{"formula": "cubic GeTe(110) covered by α-ZnAl₂S₄(110)", "xc": "r²SCAN+rVV10 with HSE06 band edges", "valence offset (film less substrate) [eV]": -2.68, "conduction offset (film less substrate) [eV]": 0.46}
{"formula": "cubic SrTe(100) covered by cubic LaAlO₃(100)", "xc": "r²SCAN+rVV10 with HSE06 band edges", "valence offset (film less substrate) [eV]": -2.25, "conduction offset (film less substrate) [eV]": 0.42}
{"formula": "Re(0001) on top of Mo₂C(110)", "xc": "r²SCAN+rVV10", "work of separation [J/m²]": 4.63, "work of adhesion (at most twice the metal's surface energy) [J/m²]": 4.63, "contact angle [degrees]": 64, "spacing [Å]": 1.84}
{"formula": "β-Al₁.₂₅In₀.₂₅Ga₀.₅O₃–β-(InₓGa₁₋ₓ)₂O₃ (x = 0.125) heterointerface, coherently strained to (001)-oriented β-Ga₂O₃", "xc": "a dielectric-dependent hybrid + spin-orbit coupling", "remark": "this method failed a lab check: barrier for holes", "hole barrier from the first layer into the second [eV]": -0.227}
{"formula": "Ni₃Si/Si(001), with segregated Sr", "xc": "r²SCAN with HSE06 band edges", "remark": "this method failed its lab check", "electron barrier [eV]": 0.40, "hole barrier [eV]": 0.72}
{"formula": "InAs₁₋ₓPₓ (x = 0.3125)–InAs heterointerface, coherently strained to (110)-oriented GaSb", "xc": "HSE06 + spin-orbit coupling", "electron barrier from the first layer into the second [eV]": -0.088, "hole barrier from the first layer into the second [eV]": -0.080, "calculated first layer's gap [eV]": 0.421, "calculated second layer's gap [eV]": 0.253}
{"formula": "F-43m AlAs(110) on F-43m ZnSe(110)", "xc": "HSE06 hybrid DFT", "valence offset (film less substrate) [eV]": 0.65, "experiment": "the interface of AlAs with ZnSe: valence band offset 0.2 eV (in size, (001) face, Se-rich interface)"}
{"formula": "Fm-3m TaN(100) on Pca21 PtGeSe(010)", "xc": "r²SCAN+rVV10", "shortest distance across [Å]": 2.62, "interface dipole [eV]": -2.15}